Computed values

## MgTlNaBr4 [P21/m, no. 11]
r2SCAN+rVV10 results
closest Mg–Br contact distance: 2.46 Å
closest Na–Br contact distance: 2.93 Å
closest Tl–Br contact distance: 3.20 Å

## Rb2TlSbCl6 [P21/c]
r2SCAN+rVV10 results
normalized first moment of the occupied Sb 5s projected density of states about the VBM: -7.76 eV
5p-projected electron count per Sb site in the occupied bands: 1.9
3p-projected electron count per Cl site in the occupied bands: 5.5
normalized first moment of the occupied Cl 3p projected density of states about the VBM: -2.96 eV

## AlGaMg2 [P21/m, no. 11]
DFT (r2SCAN) results
mean interband ε″ (800–2500 nm): 10

## Ni5Si3 [Cmmm, no. 65]
DFT (r2SCAN) results
elastic constant C11: 291 GPa
elastic constant C12: 198 GPa
elastic constant C13: 176 GPa
elastic constant C22: 306 GPa
elastic constant C23: 141 GPa
elastic constant C33: 369 GPa

## AuNb4C2S [P-6m2, no. 187]
DFT (r2SCAN) results
Fermi-level density of states g(EF) in the presence of SOC: 0.37 per eV per atom

## Ag2Pd5Hf [I4/mmm, no. 139]
DFT (r2SCAN) results
5d-projected electron count per Hf site in the occupied bands: 2.7
hafnium 5d band centre (filled states only, Fermi level at zero): -3.46 eV
4d-projected electron count per Pd site in the occupied bands: 9.3
palladium 4d band centre (filled states only, Fermi level at zero): -3.02 eV
4d-projected electron count per Ag site in the occupied bands: 9.8
silver 4d band centre (filled states only, Fermi level at zero): -4.64 eV

## IrRu3Y2 [R-3m, no. 166], 99Ru Mössbauer parameters
DFT (r2SCAN) results
Ru Mössbauer isomer shift with respect to ruthenium metal: 0.13 mm/s
Ru Mössbauer quadrupole coupling constant e²qQ: -0.32 mm/s
Vzz(Ru): -4.08 ×10²¹ V/m²
electric field gradient asymmetry η at the ruthenium nucleus: 0.28

## AlZnAu6Mg2 [P-1, no. 2]
DFT (r2SCAN) results
mean interband ε″ (800–2500 nm): 47

## IrPt2Zn5 [I4/mmm]
DFT (r2SCAN) results
Ir 5d partial density of states at the Fermi level per eV per Ir atom: 0.51
Pt 5d partial density of states at the Fermi level per eV per Pt atom: 0.23
Zn 3d partial density of states at the Fermi level per eV per Zn atom: 0.010

## Ir2RhFe [I4/mmm, no. 139], 193Ir Mössbauer parameters
DFT (r2SCAN) results
Ir Mössbauer isomer shift with respect to iridium metal: 0.52 mm/s

## KEuS2O8 [P-1, no. 2], 151Eu Mössbauer parameters
DFT (r2SCAN) results
Eu IS vs. EuF3: 0.0 mm/s

## RhNiKS3 [P21/m, no. 11]
DFT (r2SCAN) results
b-axis electron effective mass: 4.2 mₑ
electron m* at 13° relative to [101]: 14 mₑ
electron m* at 6° relative to [10−1]: 39 mₑ

## MgCeNa2S4 [P2/m, no. 10]
DFT (r2SCAN) results
ΔHf: -1.74 eV atom⁻¹

## AuNdO3 [Pbcm, no. 57]
DFT (r2SCAN) results
closest Au–O contact distance: 1.98 Å
closest Nd–O contact distance: 2.39 Å

## Bi4In2CaBa2 [C2/m, no. 12]
r2SCAN+rVV10 results
average volume per atom: 34.7 Å³ per atom

## FeNpTiO6 [P42nm]
r2SCAN+U results
mh (∥ ab): 9.2 mₑ
hole effective mass along c: 3.9 mₑ